Simulation summary

- Sc5Ta4S (I4/mmm, No. 139): r2SCAN+SOC (remark: doubtful) density of states within about 0.2 eV of the Fermi level 0.798 states/eV per atom
- LaYMn2CSi2 (Cm, No. 8): DFT-PBEsol density of states within about 0.2 eV of the Fermi level 0.829 states/eV per atom